DFT results

* zinc-blende-type AlN alloyed with Ca and Zr at cation fractions of 16.7% and 16.7%, respectively, stress-free, Al$_{32}$Ca$_8$Zr$_8$N$_{48}$ SQS supercell, one configuration: HSE06 on r2SCAN+rVV10 geometries (remark: this method missed its lab check) computed bandgap energy (counting any defect levels) 2.81 eV
* wurtzite AlN with a Sc cation site fraction of 25% and every dopant column along c fully occupied, σ = 0, Al$_{36}$Sc$_{12}$N$_{48}$ supercell: hybrid DFT (HSE06) (remark: this method missed its lab check) computed bandgap energy (counting any defect levels) 4.78 eV
* Lu-doped wurtzite AlN with Lu on 16.7% of cation sites, (0001)-oriented film at -3% biaxial strain, single Al$_{40}$Lu$_8$N$_{48}$ special quasirandom structure: DFT (r2SCAN) (remark: the same calculation in HSE06 missed its lab check) computed bandgap energy (counting any defect levels) 4.32 eV
* (Ca, Zr)-codoped GaN in the rocksalt structure (12.5% and 12.5% of cation sites, respectively), stress-free, Ga$_{36}$Ca$_6$Zr$_6$N$_{48}$ SQS supercell, one configuration: HSE06 on r2SCAN+rVV10 geometries (remark: this method missed its lab check) computed bandgap energy (counting any defect levels) 2.91 eV
* polar orthorhombic (Pca21) ZrO2 with Sc on 6.25% of the cation sites and compensating vacancies on 1.56% of the O sites, (001) film at +3% biaxial strain, one quasi-random Zr30Sc2O63 cell, lowest unconstrained path found for polarization reversal in 32 formula units: HSE06 on r2SCAN+rVV10 geometries computed bandgap energy (at the transition state) 5.08 eV
* yttrium-doped Hf$_{0.5}$Zr$_{0.5}$O$_2$ in the polar Pca2_1 phase, Y on 6.25% of cation sites with compensating V_O on 1.56% of O sites, (111)-oriented film at -2% biaxial strain, single Hf$_{15}$Zr$_{15}$Y$_2$O$_{63}$ special quasirandom structure: HSE06 on r2SCAN+rVV10 geometries (remark: not checked against measurements) computed bandgap energy (counting any defect levels) 4.87 eV
* P21/c monoclinic phase of Hf$_{0.5}$Zr$_{0.5}$O$_2$ with Sc dopants on 12.5% of cation sites and Ta co-dopants on 12.5%, stress-free, Hf$_{12}$Zr$_{12}$Sc$_4$Ta$_4$O$_{64}$ SQS supercell, one configuration: HSE06 on r2SCAN+rVV10 geometries (remark: not checked against measurements) computed bandgap energy (counting any defect levels) 4.98 eV
* h-BN-like bulk AlN (layers kept flat) with 18.8% of the cations replaced by Ca and 6.25% of the N atoms removed for charge compensation, stress-free, Al$_{39}$Ca$_9$N$_{45}$ SQS supercell, one configuration: DFT (r2SCAN) (remark: the same calculation in HSE06 missed its lab check) computed bandgap energy (counting any defect levels) 1.05 eV
* polar Pca2₁ phase of Hf$_{0.5}$Zr$_{0.5}$O$_2$ with 6.25 cat.% Sn, (001)-oriented film at 0% biaxial strain, single Hf$_{15}$Zr$_{15}$Sn$_2$O$_{64}$ special quasirandom structure: HSE06 on r2SCAN+rVV10 geometries (remark: not checked against measurements) computed bandgap energy (counting any defect levels) 5.42 eV
* La-doped wurtzite Ga$_{0.75}$Sc$_{0.25}$N with La on 12.5% of cation sites, zero stress, one Ga$_{30}$Sc$_{12}$La$_6$N$_{48}$ SQS supercell, best unconstrained minimum-energy path found for switching 48 f.u.: HSE06 on r2SCAN+rVV10 geometries computed bandgap energy (at the transition state) 2.95 eV
* Ga-doped wurtzite Al$_{0.75}$Sc$_{0.25}$N with Ga on 16.7% of cation sites, zero stress, single Al$_{28}$Sc$_{12}$Ga$_8$N$_{48}$ SQS, homogeneous polarization switching via the nonpolar h-BN-like phase: HSE06 on r2SCAN+rVV10 geometries computed bandgap energy (at the transition state) 3.18 eV
* antipolar orthorhombic (Pbca) HfO$_2$ co-doped with 6.25 cat.% Sc and 6.25 cat.% Ta, stress-free, Hf$_{28}$Sc$_2$Ta$_2$O$_{64}$ SQS supercell, one configuration: DFT (LDA) (remark: not checked against measurements) computed bandgap energy (counting any defect levels) 3.74 eV
* boron and lutetium co-doped AlN, hexagonal BN-like polymorph with planarity enforced, 8.33% and 8.33% of cation sites respectively, stress-free, Al$_{40}$B$_4$Lu$_4$N$_{48}$ SQS supercell, one configuration: HSE06 on r2SCAN+rVV10 geometries (remark: this method missed its lab check) computed bandgap energy (counting any defect levels) 3.93 eV
* La/Na-substituted SrTiO$_3$ in the perovskite structure (1 Sr-site La and 1 Sr-site Na per 4 f.u.), lowest arrangement found, stress-free, space group Amm2: DFT (LDA) (remark: not checked against measurements) computed bandgap energy 2.15 eV
* ZrO$_2$, tetragonal, S.G. P42/nmc, 25% of cation sites occupied by Ge, stress-free, Zr$_{24}$Ge$_8$O$_{64}$ SQS supercell, one configuration: hybrid DFT (HSE06) (remark: not checked against measurements; the tetragonal cell is distorted, and is tetragonal only on average) computed bandgap energy (counting any defect levels) 5.12 eV
* MoI$_3$ (space group P6$_3$/mcm, No. 193): RPBE//rev-vdW-DF2 (remark: has imaginary modes; open d shells are described poorly without a U; on a k-mesh that can miss the band edges) computed bandgap energy 0.93 eV
* HfO$_2$, tetragonal, S.G. P42/nmc, 9.38% of cation sites occupied by Si, stress-free, Hf$_{29}$Si$_3$O$_{64}$ SQS supercell, one configuration: DFT (PBEsol) (remark: not checked against measurements; the tetragonal cell is distorted, and is tetragonal only on average) computed bandgap energy (counting any defect levels) 4.41 eV
* Zr-substituted rutile TiO$_2$ (1 Zr_Ti per 8-f.u. cell), film orientation: (001), biaxial strain: +2%, SG: C2: DD-PBE0 on r2SCAN+rVV10 geometries (remark: not checked against measurements) computed bandgap energy 3.37 eV
* Pbcn-phase HfO$_2$ with La substituting 12.5% of the cations, compensated by O vacancies at 3.12% of O sites, stress-free, Hf$_{28}$La$_4$O$_{62}$ SQS supercell, one configuration: HSE06 on r2SCAN+rVV10 geometries (remark: not checked against measurements) computed bandgap energy (counting any defect levels) 5.14 eV
* polar Pca2₁ phase of ZrO$_2$ with 12.5 cat.% Ti, (111)-oriented film at +2% biaxial strain, single Zr$_{28}$Ti$_4$O$_{64}$ special quasirandom structure: HSE06 on r2SCAN+rVV10 geometries (remark: not checked against measurements; the polar phase is strongly distorted) computed bandgap energy (counting any defect levels) 4.77 eV
* rock salt GaN with Mg on 8.33% of the cation sites and Hf on 8.33% of the cation sites, stress-free, one quasi-random Ga40Mg4Hf4N48 cell: DFT (r2SCAN) (remark: the same calculation in HSE06 missed its lab check) computed bandgap energy (counting any defect levels) 1.68 eV
* tetragonal HfO$_2$ (P42/nmc) with Si on 12.5% of cation sites in a layer-by-layer filling of adjacent cation planes normal to the polar phase's c axis, σ = 0, Hf$_{28}$Si$_4$O$_{64}$ supercell: DFT (LDA) (remark: not checked against measurements; the tetragonal cell is distorted, and is tetragonal only on average; the atoms moved further after the cell was relaxed, which leaves some stress) computed bandgap energy (counting any defect levels) 4.50 eV
* polar Pca2₁ orthorhombic Hf$_{0.5}$Zr$_{0.5}$O$_2$, uniform switching with polar-spacer interchange, (001) film, ε$_{biax}$ = -1%, one quasirandom Hf$_{16}$Zr$_{16}$O$_{64}$ cell: HSE06 on r2SCAN+rVV10 geometries computed bandgap energy (at the transition state) 6.05 eV
* vacancy-compensated Be-doped HfO$_2$ (monoclinic, P21/c) with 9.38% Be on cation sites and 4.69% vacancies on O sites, stress-free, Hf$_{29}$Be$_3$O$_{61}$ SQS supercell, one configuration: DFT (PBEsol) (remark: not checked against measurements) computed bandgap energy (counting any defect levels) 3.67 eV
* antipolar Pbca phase of Hf$_{0.5}$Zr$_{0.5}$O$_2$ with 12.5% of the cations replaced by Gd, another 6.25% by Ge and 3.12% of the O atoms removed for charge compensation, stress-free, Hf$_{13}$Zr$_{13}$Gd$_4$Ge$_2$O$_{62}$ SQS supercell, one configuration: HSE06 on r2SCAN+rVV10 geometries (remark: not checked against measurements; 4f levels left out) computed bandgap energy (counting any defect levels) 5.26 eV
* a 5-layer stack of WS2 in AbA BcB CaC AcA CaC stacking, sites lettered from the bottom, anions in capitals: rev-vdW-DF2 with spin-orbit coupling (remark: not checked against measurements) computed bandgap energy 0.95 eV
* antipolar orthorhombic ZrO$_2$ (space group Pbca) in which gallium substitutes for 12.5% of the cations and fluorine for 6.25% of the anions, stress-free, Zr$_{28}$Ga$_4$O$_{60}$F$_4$ SQS supercell, one configuration: HSE06 on r2SCAN+rVV10 geometries (remark: not checked against measurements) computed bandgap energy (counting any defect levels) 5.34 eV
* Zn and W co-doped wurtzite AlN (25% and 8.33% of cation sites, respectively), stress-free, Al$_{32}$Zn$_{12}$W$_4$N$_{48}$ SQS supercell, one configuration: HSE06 on r2SCAN+rVV10 geometries (remark: this method missed its lab check) computed bandgap energy (counting any defect levels) 1.09 eV
* layered hexagonal phase of ZnO with a magnesium cation fraction of 16.7%, constrained to stay flat, film constrained in plane to the (0001) net of the wurtzite phase, equibiaxial strain -1%, alloy modeled by one Zn$_{40}$Mg$_8$O$_{48}$ SQS: HSE06 on r2SCAN+rVV10 geometries (remark: this method missed its lab check) computed bandgap energy (counting any defect levels) 3.32 eV
* zb-GaN:Y with Y on 41.7% of cation sites, stress-free, Ga$_{28}$Y$_{20}$N$_{48}$ SQS supercell, one configuration: r2SCAN+rVV10 (remark: the same calculation in HSE06 missed its lab check) computed bandgap energy (counting any defect levels) 1.97 eV
* α-PbO2-type TiO2 with 4 Al for Ti and 2 O vacancies in 12 formula units, most stable configuration found, cell and ions fully relaxed, P$\bar{1}$ symmetry: HSE06 on r2SCAN+rVV10 geometries (remark: not checked against measurements; the α-PbO2-type cell is probably only metastable; the α-PbO2-type cell's phonons weren't tested) computed bandgap energy 4.27 eV
* polar orthorhombic (Pca21) HfO2, clamped to the polar phase's (111) plane at -3% biaxial strain, in its own lowest orientation: HSE06 on r2SCAN+rVV10 geometries (remark: not checked against measurements) computed bandgap energy 6.11 eV